{"formula": "NaAgSb2", "sg": "Pna21", "case": "temperature: 900, carriers: electrons, doping: 19", "xc": "r²SCAN", "POP share of the total electron scattering rate at 900 K (pure crystal) [%]": 81, "intrinsic electron–polar-phonon scattering rate at 900 K [per ps]": 71.9, "electron deformation potential [eV]": 1.8, "electronic dielectric constant supplied to AMSET": 14.7, "low-frequency dielectric constant used as input to AMSET": 17.1, "effective phonon energy for polar optical scattering [meV]": 13}
{"formula": "SbTe₂", "sg": "C2/m, #12", "case": "temperature: 900, bands: hse06, carriers: electrons, doping: 19", "xc": "AMSET without the carriers' screening of phonons (r²SCAN's bands fitted to HSE06's, with spin-orbit coupling)", "POP share of the total electron scattering rate at 900 K (pure crystal) [%]": 89, "intrinsic electron–polar-phonon scattering rate at 900 K [per ps]": 119.3, "Seebeck coefficient calculated with AMSET at 900 K and an electron concentration of 10¹⁹ cm⁻³ [μV/K]": -313}
{"formula": "NiAs-type magnesium telluride", "sg": "P6₃/mmc, #194", "xc": "AMSET without the carriers' screening of phonons (r²SCAN's bands fitted to HSE06's, with spin-orbit coupling)", "POP share of the total electron scattering rate at 900 K (pure crystal) [%]": 99, "ratio of the maximum n-type power factor along the best axis to the worst-axis power factor at the same carrier concentration (AMSET, 900 K)": 1.5, "maximum n-type power factor along the best axis at 900 K (AMSET) [μW/(cm K²)]": 13.0, "electrical conductivity σ calculated with AMSET for 10¹⁹ cm⁻³ electron doping at 900 K [S/cm]": 41, "AMSET-calculated mobility at 900 K for an electron concentration of 10¹⁹ cm⁻³ [cm²/Vs]": 25}
{"formula": "Rb2InAlSn4", "sg": "P21", "case": "temperature: 900, bands: hse06, carriers: electrons, doping: 19", "xc": "AMSET without the carriers' screening of phonons (r²SCAN's bands fitted to HSE06's, with spin-orbit coupling)", "POP share of the total electron scattering rate at 900 K (pure crystal) [%]": 82, "intrinsic electron–polar-phonon scattering rate at 900 K [per ps]": 19.6, "Seebeck coefficient calculated with AMSET at 900 K and an electron concentration of 10¹⁹ cm⁻³ [μV/K]": -334}
{"formula": "Ag₂MgGeTe₄", "sg": "I4̄, #82", "case": "temperature: 900, bands: hse06, carriers: electrons, doping: 19", "xc": "AMSET without the carriers' screening of phonons (r²SCAN's bands fitted to HSE06's, with spin-orbit coupling)", "POP share of the total electron scattering rate at 900 K (pure crystal) [%]": 81, "intrinsic electron–polar-phonon scattering rate at 900 K [per ps]": 78.0, "Seebeck coefficient calculated with AMSET at 900 K and an electron concentration of 10¹⁹ cm⁻³ [μV/K]": -375}